| Crystal | Case | Theory | Remark | Result |
|---|---|---|---|---|
| H/Si(110) | reaction Ge2H6(g) + H* → GeH3* + GeH4(g) (exchange with a surface group; the molecule's Ge atom gives one of its own H atoms to the leaving group, and takes the surface's) at a surface Si atom, 1.25 nm² cell | RPBE//r²SCAN+rVV10 | not checked against measurements | binding energy before reaction (negative if bound) 0.16 eV; ΔE_rxn from the separated reactants to the separated products 0.22 eV; ΔE_rxn from the separated reactants to the adsorbed products, prior to desorption 0.32 eV; energy needed to release the adsorbed product into the gas phase -0.10 eV |
| a-SiO2 with 4.1 surface OH sites per nm² | etch step (*O)2Si(OH)2 + H2O(g) → (*O)Si(OH)3 + *OH (H2O breaking the Si-O back bond, with a neighbouring group of the surface as the proton's relay; once the site has reacted with 1 H2O), at the Si that starts bonded to O at 1.61, O at 1.63, O at 1.63 and O at 1.63 Å, whose 1.63 Å bond breaks, 1.45 nm² cell | HSE06-D3(BJ)//r²SCAN+rVV10 | not checked against measurements; one patch of a glass that a learned potential made; one site of one small amorphous model; the surface is metastable, as it has a lower form | binding energy of the reactant to the surface (negative if bound) -0.70 eV; E_rxn (product minus isolated reactants) -0.25 eV |